DFT results

We ran DFT (PBEsol) on trigonal Ba₃Fe₂PbSe₉ (space group P3̄m1) and found that its C13 is 33.02 GPa, its C33 is 42.34 GPa, its C44 is 7.42 GPa, its maximum local spin moment is 2.541 μ_B, its Poisson's ratio νH in the Hill approximation is 0.436 and its polycrystalline longitudinal elastic wave velocity vl is 2.852 km s⁻¹.
When MgIr2Sn2 (space group P-3m1) is calculated with DFT (PBEsol), the electrical resistivity at 300 K is 15.0 μΩ cm.
We ran DFT (PBEsol) on ScGaN2 (space group C2/m) and found that its average Ga-site bond length (6 nearest neighbors) is 2.160 Å.
We ran PET-OMat-S (machine-learned potential) on tetragonal RuCo₂NiSi₈ (space group P4/mmm) (+2% biaxial strain in the (001) plane) and found that its volume is 13.8 Å³/atom.